rhombohedral graphite (C), 2D slab, N = 3 layers by rev-vdW-DF2 -> mean NN distance 1.423 Å, thickness excluding van der Waals radii 6.647 Å, mean spacing of neighbouring layers 3.323 Å
AlGaN4ScY (space group Cm, monoclinic) by DFT (PBEsol) -> electron band mass 0.43 mₑ
B3C5Cs (space group Amm2, orthorhombic) by DFT (PBEsol) (remark: doubtful) -> N(E) within ~0.4 eV of EF 0.176 states/eV per atom
In4AlN2Sb3 (space group Cm), Se substituting for Sb (next to 4 In), 1 in 9 by r2SCAN meta-GGA (remark: doubtful: it includes the strain energy of another functional's geometry) -> substitution energy -1.53 eV
(010)-oriented CN3Zr4 surface (space group C2/m, monoclinic), t_film = 6.5 Å by r2SCAN meta-GGA -> work function φ 2.96 eV
GaIn3O6 (space group R3, rhombohedral), neutral F at an interstitial site (F_i), supercell size: 40 atoms, reference: pure elements by SevenNet-0 (machine-learned potential) -> formation enthalpy -0.12 eV
OTl2 (space group R-3m, rhombohedral), 2D slab, N = 2 layers by r2SCAN+D4 -> energy of cleavage 0.29 J m⁻²
(0001)-oriented ilmenite-type O3SnZn surface (space group R-3, rhombohedral), t_film = 18.7 Å by SevenNet-l3i5 (machine-learned potential) -> γ_surf 0.33 J m⁻²
(110)-oriented GaSb surface, t_film = 6.6 Å by r2SCAN meta-GGA -> electron affinity (EA) 4.55 eV; vs measured: electron affinity 4.06 eV (single crystal, (110) face, photoelectric threshold minus gap)
SSb6Te8 (space group C2/m, monoclinic), 2D slab, N = 2 layers by PBE+D3(BJ) -> mean NN distance 2.981 Å, thickness excluding van der Waals radii 17.34 Å, mean spacing of neighbouring layers 9.969 Å
(010)-oriented alpha-CaH2 surface, t_film = 5.4 Å by DFT (PBE) -> electron affinity (EA) 1.23 eV
GeSi4Sn (space group Imm2, orthorhombic) by r2SCAN meta-GGA -> hole eff. mass (directional harmonic avg.) 0.177 mₑ
GeO8Sn3 (space group C2/m, monoclinic), substitutional vanadium on the Sn site (site 1 of 2), 1-in-12 replacement by DFT (PBEsol) -> total spin magnetic moment of the cell 0.952 μB, highest spin moment of any atom 0.720 μB
(100)-oriented AgTe2Y surface (space group P-421m, tetragonal), t_film = 13.8 Å by HSE06 hybrid DFT -> electron affinity (EA) 4.26 eV
NbW4 (space group I4/mmm, tetragonal), neutral W vacancy (V_W) (next to 4 Nb and 4 W), 25-atom simulation cell by r2SCAN meta-GGA -> mean outward NN displacement Δr around the defect -0.049 Å, maximum displacement of a host atom from its unrelaxed position 0.065 Å
Ge2Ni3Zn3 (space group Pmm2, orthorhombic) by DFT-LDA -> N(E) within ~0.4 eV of EF 0.424 states/eV per atom